DFT results

Au₂InSn₄ (R3̄m) was studied in HSE06, where its mean atomic volume equals 25.7 Å3/atom.
Mn₃FeCo₂Ni₆ (Pmm2) (+2% (001) biaxial strain, out-of-plane dimension fixed) was studied in r2SCAN (remark: doubtful: it relaxed to a cell whose proportions differ from the given one's by over 8%), where its electronic density of states near the Fermi level (within about 0.4 eV) equals 0.571 states/eV per atom, its spin polarisation of the electronic states near the Fermi level equals -49.00 %, its maximum atom-resolved spin moment equals 3.711 μB, its strain-induced change in total energy equals 10.41 meV/atom and its average in-plane stress (tensile positive) equals 7.021 GPa.
Within r2SCAN, Pd6Se (R-3m) is found to have a cell length a of 4.433 Å, a unit-cell edge length c of 18.98 Å, a calculated density of 11.06 g/cm³, a mean nearest-neighbour (NN) spacing of 2.631 Å, a smallest first-neighbour distance of palladium of 2.554 Å and a maximum first-shell bond length around palladium of 3.180 Å.
Within GW (G₀W₀@HSE06), MgLa₂HfO₆ (R3̄) (fixed MgLa₂GeO₆ cell) is found to have a calculated min. direct gap of 7.071 eV.
Within HSE06, ZnSnAsP (I2₁2₁2₁) (under uniaxial strain of +3.6% in the [100] direction) is found to have a cell length a of 5.961 Å, a b lattice parameter of 5.713 Å, a unit-cell edge length c of 11.44 Å, a calculated density of 4.946 g/cm³, a mean nearest-neighbour (NN) spacing of 2.467 Å and a smallest first-neighbour distance of phosphorus of 2.418 Å.
C₂H₄N₂S₂ (P2₁/c) was studied in HSE06+D3, where its calculated min. direct gap equals 3.300 eV.
CsRbCdFeH6 (P3m1) was studied in HSE06, where its calculated VBM–CBM gap equals 3.43 eV.
L21 Ni₂CuSn (-3% (111) biaxial strain, out-of-plane dimension fixed) was studied in r2SCAN+SOC, where its electronic density of states near the Fermi level (within about 0.2 eV) equals 0.481 states/eV per atom, its average Fermi velocity equals 6.784 10⁵ m/s, its strain-induced change in total energy equals 31.93 meV/atom and its average in-plane stress (tensile positive) equals -14.34 GPa.